We ran DFT-HSE06 on Cl on O's site next to Mg on Zr's site in monoclinic ZrO2 [P21/c] (charge 0, spin 1/2, on the O site with 3 Zr at a mean 2.09 Å, about C1 symmetry, nucleus: Cl with 1 Mg at 2.34 Å, 3 Zr at 2.49 to 3.26 Å and 1 O at 2.50 Å, part of the defect, 2.5 Å from the atom with the most spin) (remark: this charge is never the stable one; the isotropic part lacks core polarization; in a test radical the isotropic part was over 25% off the all-electron value) and found that its smallest-magnitude principal value of the ³⁵Cl hyperfine tensor is 28.7 MHz, its principal component of A(³⁵Cl) with the second-largest magnitude is 28.7 MHz and its ³⁵Cl principal hyperfine coupling constant of largest magnitude is 90.0 MHz.

We ran DFT-HSE06 on Cl on O's site next to N on O's site in beta-Ga2O3 [C2/m] (charge +1, spin 1/2, on the O site with 3 Ga at a mean 1.91 Å and the O site with 3 Ga at a mean 1.87 Å, about C1 symmetry, nucleus: Cl with 3 Ga at 2.28 to 2.41 Å, part of the defect, 3.15 Å from the atom with the most spin) (remark: the isotropic part lacks core polarization; in a test radical the isotropic part was over 25% off the all-electron value) and found that its smallest-magnitude principal value of the ³⁵Cl hyperfine tensor is -1.35 MHz, its principal component of A(³⁵Cl) with the second-largest magnitude is -1.41 MHz and its ³⁵Cl principal hyperfine coupling constant of largest magnitude is 2.67 MHz.

We ran DFT-HSE06 on Cl on C's site next to Ti on Si's site in 4H-SiC [P63mc] (4H polytype, charge -1, spin 1, on the quasi-cubic site of C and the quasi-cubic site of Si, about Cs symmetry, nucleus: Cl with 2 Si at 2.22 Å and 1 Ti at 2.37 Å, part of the defect, 2.37 Å from the atom with the most spin) (remark: the isotropic part lacks core polarization; in a test radical the isotropic part was over 25% off the all-electron value) and found that its smallest-magnitude principal value of the ³⁵Cl hyperfine tensor is -2.36 MHz, its principal component of A(³⁵Cl) with the second-largest magnitude is -3.50 MHz and its ³⁵Cl principal hyperfine coupling constant of largest magnitude is -4.33 MHz.